Computed values

Within AM05, Al4PdZn (No. 97) (-1.2% biaxial strain in the (100) plane) is found to have a theoretical energy gap of 0.0 eV.
AlIMgSe2 (No. 10) (+1.8% shear strain between [001] and [010]) was studied in GW (G0W0@PBEsol), where its theoretical energy gap equals 2.1 eV.
CCsNS (No. 62) (+0.5% biaxial strain in the (001) plane) was studied in PBEsol, where its theoretical energy gap equals 4.2 eV.
Within r²SCAN, Ga4PAs2Sb (Pmm2) (on the lattice of Al4PAs2Sb) is found to have a theoretical energy gap of 0.4 eV.
tin dioxide (No. 180) was studied in HSE06, where its theoretical energy gap equals 3.7 eV. In the lab, SnO2 (P42/mnm) shows a band gap of 3.5 eV (n-type electrode).
sodium (No. 139) was studied in PBEsol, where its theoretical energy gap equals 0.0 eV. Experimentally, Na (phase not stated) has a band gap of 0 eV (a metal, no gap).
Within rev-vdW-DF2, a freestanding sheet of tantalum disulfide is found to have a theoretical energy gap of 0.0 eV.
AlGaIn4P6 (No. 8) (+3% uniaxial strain along [100], other dimensions held) was studied in PBEsol, where its theoretical energy gap equals 0.7 eV.